Simulation summary

Q: What does rev-vdW-DF2 give for the band of the Si-H stretch of SiH bonded to three Si (2 modes per cell) at the reacting site before the step SiH3Cl(g) → SiH3* + Cl* (at two bonded surface atoms (bare Si and bare Si)) on otherwise H-covered Si(110) (1.3 nm² cell)?
A: The intensity-weighted mean harmonic frequency is 2069 1/cm.

Q: What does PBEsol give for the band of the antisymmetric Si-O stretch of O bonded to two Si (one mode per cell) at the reacting site after the step O-H* + SiMe3Cl → O-SiMe3* + HCl on amorphous SiO2 with 4.1 OH/nm² (1.5 nm² cell) (remark: such values missed their lab check in r2SCAN+rVV10; one small patch, and a learned potential made the glass; the product may have lower forms)?
A: The harm. freq. is 1111 1/cm.